Compound	Symmetry	Functional	Remark	Elastic stiffness coefficient c33 [GPa]	Elastic stiffness coefficient c44 [GPa]	Poisson's ratio (Hill)	Longitudinal sound velocity vl (polycrystalline) [km s⁻¹]	Transverse wave speed cT in a polycrystalline solid [km s⁻¹]	Elastic-constant Debye temperature TD [K]
ReCo₃	P6₃/mmc, No. 194	r2SCAN	doubtful	585.4	130.3	0.283	5.938	3.265	484.2